{"formula": "IrSe2", "sg": "P42/mnm", "xc": "r2SCAN meta-GGA", "lowest zone-center optical phonon frequency (negative if imaginary) [cm⁻¹]": -92.61}
{"formula": "Ca₃AlN₃", "sg": "P4/mmm, #123", "case": "+1% axial strain in the [001] direction", "xc": "HSE06 hybrid DFT", "lowest zone-center optical phonon frequency (negative if imaginary) [cm⁻¹]": 113.8}
{"formula": "Ba₂Ir", "sg": "P6₃mc, #186", "xc": "DFT (PBEsol)", "lowest zone-center optical phonon frequency (negative if imaginary) [cm⁻¹]": 10.84, "phonon-limited basal-plane resistivity at room temperature [uOhm cm]": 70.22, "phonon-limited electrical resistivity ρc at room temperature [uOhm cm]": 59.29, "λep": 0.442, "electron mean free path at room temperature [nm]": 4.408}
{"formula": "Ba₄Au₄BiSb₃", "sg": "P4̄3m, #215", "xc": "r2SCAN meta-GGA", "lowest zone-center optical phonon frequency (negative if imaginary) [cm⁻¹]": -35.53}
{"formula": "AuIn₃As₂Te₂", "sg": "P4̄m2, #115", "case": "shear strain of +6.75% between the [110] and [001] directions", "xc": "BEEF-vdW", "lowest zone-center optical phonon frequency (negative if imaginary) [cm⁻¹]": 10.39}
{"formula": "Zr₃S₂Se₄", "sg": "R3, #146", "case": "1.5 GPa", "xc": "HSE06+D3", "lowest zone-center optical phonon frequency (negative if imaginary) [cm⁻¹]": 68.59}
{"formula": "BaPdCdGa", "sg": "R3m", "case": "-1% uniaxial strain along [0001]", "xc": "DFT (PBEsol)", "lowest zone-center optical phonon frequency (negative if imaginary) [cm⁻¹]": 66.03}
{"formula": "PbZrO₃", "sg": "Imma, #74", "xc": "DFT (PBEsol)", "lowest zone-center optical phonon frequency (negative if imaginary) [cm⁻¹]": -57.98}